Task: estimate the r2SCAN result for LaNi<sub>2</sub>BiAs in P4/nmm, No. 129.
Answer: NN Ni–As separation 2.41 Å, NN Ni–Bi separation 2.60 Å and NN La–As separation 3.20 Å

Task: estimate the r²SCAN+rVV10 result for Na<sub>2</sub>ScPuTe<sub>4</sub> in P2/m, No. 10.
Answer: NN Sc–Te separation 2.97 Å, NN Pu–Te separation 3.11 Å and NN Na–Te separation 3.15 Å

Q: What does r2SCAN give for ordered YMg<sub>1.5</sub>Zn<sub>1.5</sub> in R3m, No. 160?
A: The NN Mg–Zn separation is 2.86 Å, the NN Y–Zn separation is 2.87 Å and the d<sub>NN</sub>(Mg–Mg) is 3.01 Å.

Q: What does r2SCAN give for SrLaPt<sub>2</sub>P<sub>2</sub> in P-3m1, No. 164?
A: The NN Pt–P separation is 2.41 Å, the NN La–P separation is 3.17 Å and the NN Sr–Pt separation is 3.26 Å.